Calculated properties

We ran hybrid DFT (HSE06) on La4N2S2Se in C2/m and found that its mean first-shell distance at the La site is 2.400 Å.